Simulation summary

Ga3InAsSb3 (space group R3m), (0001) biaxial strain, ε = -4.5% | r²SCAN | density of states within about 0.2 eV of the Fermi energy 0.063 states/eV per atom | E_strain 46.31 meV atom⁻¹ | mean in-plane normal stress in the tension-positive convention -6.086 GPa
W3Ti5 (space group P4/mmm) | HSE12 | density of states within about 0.2 eV of the Fermi energy 0.552 states/eV per atom
CrVB2 (space group Amm2), P = 2.5 GPa | HSE | density of states within about 0.2 eV of the Fermi energy 0.346 states/eV per atom | mean Fermi velocity ⟨v_F⟩ 4.993 10⁵ m/s
InLi2CaS4 (space group I-42m), same cell size and shape as CaAg2InS4 | PBEsol+SOC | density of states within about 0.2 eV of the Fermi energy 0.926 states/eV per atom